Calculated properties

[DFT (LDA)] VNa₂KSe₄ in I4̄2m: effective mass of electrons = 0.86 m₀
[DFT-HSE06] CaS2 in Pna21: effective mass of electrons = 0.74 m₀
[DFT (LDA)] C14H12Br4 in P-1, at 1.5 GPa: effective mass of electrons = 0.96 m₀
[r²SCAN+D3(BJ)] TiMo2S8 in P-3m1 (remark: doubtful: the result may have an error that comes from the set-up or the analysis): effective mass of electrons = 1.27 m₀
[DFT-PBEsol] Ga₇P₅As₂ in I4̄m2 (remark: doubtful): effective mass of electrons = 0.18 m₀
[mBEEF] Al₂K₂Se₃S in Pm: effective mass of electrons = 0.36 m₀
[HSE06+D3] AsOF in Cc, +2% biaxial strain in the (100) plane: effective mass of electrons = 0.86 m₀
[DFT-PBEsol] ScCd₂CuTe₄ in Ama2: effective mass of electrons = 0.85 m₀
[DFT (LDA)] Ga₂Se₂Te in I4₁md, (001) biaxial strain, ε = -0.75%: effective mass of electrons = 0.32 m₀
[HSE12s] La₂SiO₅ in C2/c, under biaxial strain of +3% in the (001) plane, other dimensions fixed: effective mass of electrons = 0.64 m₀
[mBJ] ordered Sn₀.₅Si₀.₅O₂ in Cmmm: effective mass of electrons = 0.33 m₀
[DFT-PBEsol] ZrS₂ in Fd3̄m (remark: doubtful: the gap is so narrow that the bands may be inverted): effective mass of electrons = 0.23 m₀
[N12] NaHSe in P4mm: effective mass of electrons = 0.37 m₀
[r²SCAN+D3(BJ)] C3H20N4O10 in Fmm2, at 4 GPa: effective mass of electrons = 0.64 m₀
[DFT (LDA)] β-Si₃N₄ in P6₃/m, -1.6% axial strain in the [0001] direction (remark: doubtful): effective mass of electrons = 0.77 m₀ [observed: Si3N4 (amorphous): electron mass = 0.5 m_e (film, approximate value)]
[rVV10] Al₇As₄Sb₃ in R3, +2.4% axial strain in the [0001] direction: effective mass of electrons = 0.07 m₀
[vdW-DF] t-ZrO₂, +0.75% [100]/[001] shear strain: effective mass of electrons = 0.85 m₀
[r²SCAN+D3(BJ)] Ga₅In₃Se₅S₃ in P3m1: effective mass of electrons = 0.16 m₀
[OFR2] C4H6 in C2/m: effective mass of electrons = 0.69 m₀
[GLLB-SC] C₂H₆Mg in P2₁/c: effective mass of electrons = 0.51 m₀
[DFT (LDA)] C₆Cl₂N₂S₄ in P2₁/c, external pressure of 4 GPa: effective mass of electrons = 1.02 m₀
[optB88-vdW] C₁₂H₁₆Cl₄N₂O₆Pt in P1̄, external pressure of 8 GPa: effective mass of electrons = 1.27 m₀
[SOGGA] Mg₂RbCsSbP in P3̄m1: effective mass of electrons = 0.14 m₀
[rev-vdW-DF2] ZnCaAsI in R3̄m, +1.8% [11̄00]/[0001] shear strain: effective mass of electrons = 0.12 m₀